DFT (PBEsol) predicts that the (7 5 -1)-oriented surface of Cu in Fm-3m (unreconstructed, vicinal to (110)) (remark: not checked against measurements) has an electron work function of 4.5 eV. optB88-vdW//rev-vdW-DF2 gives the TiSi (0 0 1) surface in Pnma (outer planes as cut: Si/Ti/Ti/Si at depths of 0.0/0.1/1.4/1.5 Å, axes: 6.5 × 3.6 × 5.0 Å) (remark: not checked against measurements) an electron work function of 4.3 eV. DFT (PBEsol) gives Pt-substituted Ru(0001) with 25% Pt in the first atomic layer (remark: the added element's arrangement is assumed) an electron work function of 5.3 eV.